Calculated properties

Hf3TiBi5 (P63/mcm); r2SCAN+rVV10; V/N: 24 Å3/atom
tetragonal SmGaGe (I41md); the free ion's multiplets; theoretical free-ion effective moment per f ion at room temperature: 1.6 μ_B